Computed values

Within r2SCAN, a (118) slab of Sr2Ti2As2OF2 in I4/mmm is found to have a surface energy of 0.94 J/m². A (01-15) slab of PbTiS2 in R-3m was studied in r2SCAN, where its surface energy equals 0.43 J/m². A (111) slab of B32 NaTl was studied in r2SCAN, where its surface energy equals 0.31 J/m². Within r2SCAN, a (21-32) slab of LuCo3Be2 in P6/mmm is found to have a surface energy of 2.39 J/m².